Crystal & Space group & System & Theory & Remark & Result \\
\hline
aqueous [MoO₂F₃(OH)]²⁻ ion & - & distorted octahedral singlet complex & ωB97M-V/SMD//B3LYP-D4 with no outer waters & - & highest occupied MO energy -10.272 eV; orbital energy of the possibly diffuse LUMO 0.386 eV; ΔG_solv (implicit solvent) -877.3 kJ mol⁻¹; dipole moment μ about the centre of mass 2.60 D \\
Cl-terminated Ge(111) with one Cl per top-layer Ge atom & - & etch step (*Ge)3GeCl + Cl(g) → (*Ge)2GeCl2 + *Ge• (Cl• breaking the Ge-Ge back bond), surface area of 1.25 nm² per cell & rev-vdW-DF2//r2SCAN+rVV10 & r2SCAN+rVV10 missed its lab check on barriers; a barrierless path may exist; a lower path may exist; its electronic state is in doubt; semilocal DFT tends to lower or remove radicals' barriers; the saddle may be that of another motion; without the halogen atom's spin-orbit coupling & transition-state energy relative to the separated reactants -0.72 eV \\
2H-stacked WSe₂ (P63/mmc) in which tantalum substitutes for 4.17% of the tungsten atoms (impurity density 6.7×10²⁰ cm⁻³) & - & layered bulk crystal, periodic neutral dopants, pristine r2SCAN+rVV10 cell, no SOC & TASK on r2SCAN+rVV10 geometries & not checked against measurements & number of delocalised holes introduced per dopant 1 \\
Kr + Ta system (two neutral atoms in free space) & - & lowest state identified, spin-unrestricted SCF & scalar-relativistic Hartree-Fock & unlike r2SCAN's & net number of unpaired electrons at 1.3 Å 3; net number of unpaired electrons at 1.6 Å 5; net number of unpaired electrons at 1.8 Å 5; net number of unpaired electrons at 2 Å 5; net number of unpaired electrons at 2.6 Å 5; net number of unpaired electrons at 2.8 Å 5 \\
In-Ga-Zn oxide (amorphous, 1:1:2 metal atomic ratio) & - & O atom (bonded to 2 In and 1 Ga; 2.97 Å from the defect) at an O vacancy holding one H (charge -1; as H on metal; the missing O was bonded to 1 In, 1 Ga and 2 Zn; nearest metals Zn at 1.9 Å, Zn at 1.9 Å, In at 2.5 Å, Ga at 2.9 Å and In at 3.4 Å) & HSE06 on r2SCAN geometries & such values missed their lab check; a learned potential made the glass; it may ionize in a larger cell; metals trap two of the electrons, and in HSE06 such forms are almost never as stable as charge +1; includes a lasting rearrangement of the glass & C_Q(¹⁷O) 5.28 MHz \\
gas-phase ion-pair dissociation e⁻ + InClBr₂ → InClBr⁺ + Br⁻ + e⁻ & - & - & ωB97M-V//ωB97X-D3(BJ) & not checked against measurements & thermochemical threshold at 0 K 7.82 eV \\
reaction NH3* → NH2* + H* on Ru(0001) precovered with 0.6 cymene per nm² & - & 1.59 nm² cell, cymene: p-cymene & RPBE//rev-vdW-DF2 & not checked against measurements & reaction energy for separately adsorbed reactants and products -0.04 eV \\
S_ad on Al₃Sc(111) (mixed Al/Sc termination) & - & S at 1.1 at./nm², strongest binding site & RPBE on rescaled rev-vdW-DF2 geometries & the same calculation in rev-vdW-DF2 missed its lab check on pure metals & S adsorption energy E_ads referenced to gas-phase H₂S minus H₂ (negative values are exothermic) -1.80 eV \\
Mo(110) with adsorbed CH₃C(CH₂)O & - & - & r2SCAN+rVV10//rev-vdW-DF2 & the same calculation in rev-vdW-DF2 missed its lab check & ΔE_f (vs. CH₄(g), H₂O(g), H₂(g)) 1.17 eV \\
CH₃CHCH adsorbed on the Si-terminated (112) surface of tetragonal MoSi₂ & - & - & rev-vdW-DF2 & - & net Bader charge of the adsorbate -0.67 e; ΔΦ upon adsorption (1 adsorbate per 1.24 nm²) -0.34 eV; highest unscaled harmonic adsorbate frequency ω_max 3023 cm^-1 \\
reaction AlCpCl* → Al(Cp)* + Cl* on Al-terminated θ-CuAl2(001) & - & - & rev-vdW-DF2 & this method missed its lab check & activation energy from the adsorbed reactant 0.53 eV \\
amorphous HfO2 with 6.7 OH per nm² & - & C atom (bonded to 3 H and O) of intact adsorbed SiMe3(OMe), coverage 0.84 per nm² & r2SCAN ΔSCF on r2SCAN+rVV10 geometries & its lab check passed, but had no case like this; one small patch, and a learned potential made the glass & carbon 1s ionisation energy referred to the adsorbate-free surface's vacuum level after calibration against a single measured line 291.17 eV \\
intermetallic Ni₂Al₃ & P3̄m1 & Si substituting for Ni & r2SCAN & - & relaxation volume V_rel calculated with a supercell of 180 lattice sites 5.8 Å^3; minimum interatomic distance between the defect atom and Al 2.49 angstrom; off-center displacement of the Si defect atom 0.07 angstrom; Bader net charge of the silicon atom forming the defect -1.95 e \\
a-InGaZnO₄ & - & Ga atom (bonded to 4 O; 2.60 Å from the defect) at an O vacancy (charge 0; the missing O was bonded to 1 In, 1 Ga and 1 Zn; nearest metals Zn at 1.6 Å, Ga at 1.9 Å, In at 1.9 Å, Ga at 2.6 Å and Ga at 3.0 Å) & r2SCAN & such values missed their lab check; a learned potential made the glass; the sign means little, as η is near 1 & ⁷¹Ga NMR quadrupolar coupling parameter C_Q -16.7 MHz; EFG tensor asymmetry 0.93 \\
amorphous In-Ga-Zn oxide (In:Ga:Zn = 2:1:2) & - & O atom (bonded to 1 In, 1 Ga and 1 Zn; 3.07 Å from the defect) at an O vacancy (charge 0; the missing O was bonded to 2 In and 2 Zn; nearest metals Zn at 1.6 Å, Zn at 1.7 Å, In at 1.9 Å, In at 2.6 Å and Ga at 3.4 Å) & HSE06 on r2SCAN geometries & such values missed their lab check; a learned potential made the glass & C_Q(¹⁷O) 5.29 MHz \\
aqueous cleavage of the Si-H bond of Si(OSiH3)3-H (a cluster model of silicon's native oxide) by HF2⁻ with NH4⁺ & - & with 3 extra water molecules treated explicitly, 1 mol L⁻¹ preassembled etchant, via an associative pathway & ωB97M-V/SMD//B3LYP-D4 & this method missed its lab check; the change with temperature is unreliable & effective activation Gibbs energy at 80 °C (maximum rise above the lowest preceding minimum, reactants included) 89.5 kJ mol⁻¹; base-10 logarithm of the per-bond Eyring rate in s⁻¹ at 80 °C and a pre-associated etchant concentration of 1 mol L⁻¹ -0.4 \\
N + Mo system (two neutral atoms in free space) & - & lowest-energy electronic state found & scalar-relativistic r2SCAN & - & highest occupied molecular orbital (HOMO) energy at r = 0.15 Å -3.00 eV; highest occupied molecular orbital (HOMO) energy at r = 0.2 Å -3.03 eV; highest occupied molecular orbital (HOMO) energy at r = 0.25 Å -5.33 eV; highest occupied molecular orbital (HOMO) energy at r = 0.3 Å -4.98 eV; highest occupied molecular orbital (HOMO) energy at r = 0.35 Å -4.45 eV; highest occupied molecular orbital (HOMO) energy at r = 0.4 Å -3.99 eV \\
H-precovered Si(001)-(2×1), reaction site excepted, with one Ge atom as the nearest non-bonded top-layer neighbour of like type & - & reaction Cl* + H* → HCl(g) (recombinative desorption) at the two atoms of one dimer (Si-Cl and Si-H), A = 2.36 nm² per surface cell & RPBE//r2SCAN+rVV10 & not checked against measurements & reaction energy ΔE_r to the isolated products 2.50 eV \\
elementary step TiNF₂* → TiNF* + F* at the N/Ti-terminated (100) surface of TiN & - & - & RPBE//rev-vdW-DF2 & this method puts whole depositions too far uphill & reaction energy for separately adsorbed reactants and products 1.08 eV \\
Al/Ni-terminated NiAl(110) with one Ni atom 2.1 Å below the surface replaced by Mo & - & - & rev-vdW-DF2 & this method missed its lab check on pure metals & Mo_Ni defect formation energy (μ_Mo from solid Mo, μ_Ni from ferromagnetic bulk Ni) 2.02 eV; E_segr from a like site at 4.2 Å depth to this site (negative if exothermic) 0.27 eV \\
gas-phase dissociation TeMe(SH)⁻ → Te(SH)⁻ + CH3 & - & - & ωB97M-V//ωB97X-D3(BJ) & not checked against measurements & dissociation energy D_0 0.98 eV \\
K + Tc system (two neutral atoms in free space) & - & lowest-energy state found, with respect to the isolated atoms & scalar-relativistic ωB97M-V & not checked against measurements & interaction energy ΔE_int at 2 Å 1.815 eV; interaction energy ΔE_int at 2.2 Å 0.822 eV; interaction energy ΔE_int at 2.4 Å 0.058 eV; interaction energy ΔE_int at 2.6 Å -0.426 eV \\
breaking of the Ti-O bond in a cluster model of TiO₂, Ti(OH)₂F-OTi(OH)₃, on reaction with HF₂⁻ in the aqueous phase & - & microsolvated by 3 extra waters, 1 mol/L etchant, metal binds the entering ligand first & LC-ωPBE-D3(BJ)/SMD//B3LYP-D4 & this method missed its lab check; includes the metal's uptake of water; the metal may hold too few waters; forms with a further bridge, which can be much lower, were left out & relative Gibbs energy of the pre-reactive complex (25 °C, separated reactants as zero) 8.5 kJ mol⁻¹; Gibbs free energy of the first transition state (Ti-F bond formation and H transfer) relative to the separated reactants at 25 °C 17.9 kJ mol⁻¹; ΔG of the first intermediate (bond unbroken, new non-aqua ligand on the metal) vs. separated reactants at 25 °C -35.6 kJ mol⁻¹; ΔG(separated reactants → transition state 2) for forming the Ti–F bond at 25 °C -6.2 kJ mol⁻¹; relative Gibbs energy ΔG of INT2 (bond uncleaved, incoming non-water group bound to the metal, 25 °C, separated reactants as zero) -57.3 kJ mol⁻¹; G(TS3, Ti-O breaking) − ΣG(isolated reactants) at 25 °C -3.4 kJ mol⁻¹ \\
reaction cyclo[CH(Si)CHCHCHCH]* → (Cp)* + Si* on Si-terminated NiSi2(111) & - & - & RPBE//rev-vdW-DF2 & not checked against measurements & reaction energy for separately adsorbed reactants and products -0.32 eV \\
shorted Hf₀.₅Zr₀.₅O₂-based FeCAP (Pca21 phase, (111) orientation) with Rh(111) electrodes & - & 6 cation planes thick, ordered alloy, fcc Rh strained to fit the film, abrupt single-domain model, polarization counted from cubic fluorite, polarized from bottom to top, with one O vacancy just under cation plane 2 from the bottom (by its place in the cubic fluorite), on a site that is fourfold in the bulk, one per 45 Å², neutral cell, planes counted from the interface that the polarization points away from & r2SCAN+rVV10 & not checked against measurements; the defect is spread over several sites & mean cation Bader charge q_Bader in cation plane 1 2.53 e; mean cation Bader charge q_Bader in cation plane 2 2.66 e; mean cation Bader charge q_Bader in cation plane 3 2.67 e; mean cation Bader charge q_Bader in cation plane 4 2.67 e; mean cation Bader charge q_Bader in cation plane 5 2.67 e; mean cation Bader charge q_Bader in cation plane 6 2.53 e \\
Σ33 (441)[11̄0] STGB in FCC Ag & - & - & r2SCAN & not checked against measurements; a lower structure may exist; may depend on the cell's size & ideal work of separation 1.67 J/m^2 \\
Si substituting for Al at the coincidence interface of RuAl(110) with Si-terminated 3C-SiC(111) & - & solute coverage 1 atom per 1.64 nm², 13:20 coincidence cell, 16.1° rotation, SiC strained 0.8% and -1.3% & PBEsol & the same calculation in r2SCAN missed its lab check; an idealized interface, with no sites tried inside the SiC & Rice-Wang strengthening energy per solute atom (positive = strengthening, negative = embrittling), solute remaining on the RuAl surface 0.13 eV \\
In-Ga-Zn oxide (amorphous, 2:1:1 metal atomic ratio) & - & Zn atom (neighbours O at 1.92, 1.99, 2.02 and 2.19 Å; nearest metal Zn at 2.88 Å; 1.98 Å from the defect) at an O vacancy (charge +1; the missing O was bonded to 2 In and 2 Zn; nearest metals Zn at 1.9 Å, Zn at 2.0 Å, In at 2.4 Å, In at 2.5 Å and Ga at 3.3 Å) & HSE06 on r2SCAN geometries & a learned potential made the glass; it may ionize in a larger cell; this form is never the stable one in HSE06 & integrated s spin density within the atom's PAW sphere 0.017 electrons; p component of the local spin magnetization in the PAW sphere 0.012 electrons; net spin of d character in the atom's projector augmented-wave sphere 0.006 electrons \\
tetragonal (P42/nmc) ZrO₂ doped with 6.25 at.% Ti (cation basis) & - & ε_xx = ε_yy = +3% referred to the polar phase's (111) plane, this phase's own lowest-energy orientation, one SQS realization, Zr₃₀Ti₂O₆₄ & r2SCAN & not checked against measurements; the tetragonal cell is distorted, and is tetragonal only on average & calculated energy band gap (counting any defect levels) 3.84 eV \\
hydrogenated amorphous silicon carbide (SiC:H) with 42% H (modelled as Si40C44H60) & - & one Ar atom, at one cell's lowest site, centred 2.14 Å from the nearest atom of the undisturbed glass, closest contact Ar to H 2.22 Å & PBE0-D3(BJ) on r2SCAN+rVV10 geometries & not checked against measurements; the glass is a bond-switching model & solution energy (relative to the free gas, negative if bound) 0.36 eV \\
wurtzite-type AlN with beryllium substituted on 16.7% and hafnium on 16.7% of the cation sites & - & unstressed, one Al₃₂Be₈Hf₈N₄₈ SQS, +P to −P along the lowest unconstrained path located, 48 f.u. switched & r2SCAN & not checked against measurements & ferroelectric switching energy barrier 39.0 meV per formula unit \\
gaseous SOCl2 & - & name: thionyl chloride & CCSD(T)//ωB97X-D3(BJ) & - & AEA 2.40 eV \\